Simulation summary

PBEsol predicts that Mg3IrNi2In3 (space group P-62m) has a DOS within ~0.2 eV of EF of 0.443 states/eV per atom, a G_Hill of 40.58 GPa, an aggregate Young's modulus Y (VRH) of 106.4 GPa, an elastic stiffness c11 of 164.4 GPa, an elastic stiffness c12 of 67.03 GPa and an elastic stiffness c13 of 73.06 GPa.
WC gives WMoSn (space group I4/mmm) (+1% biaxial strain in the (001) plane) a DOS within ~0.2 eV of EF of 0.367 states/eV per atom.
MVS predicts that Zr3S4Te2 (space group P3m1) (-1% biaxial strain in the (0001) plane) has a DOS within ~0.2 eV of EF of 0.182 states/eV per atom.
PBEsol predicts that ZrPdNiSn (space group F-43m) has a DOS within ~0.2 eV of EF of 0.519 states/eV per atom, an average electron speed at the Fermi level of 4.137 10⁵ m/s, a G_Hill of 30.59 GPa, an aggregate Young's modulus Y (VRH) of 86.34 GPa, an elastic stiffness c11 of 174.5 GPa and an elastic stiffness c12 of 155.9 GPa.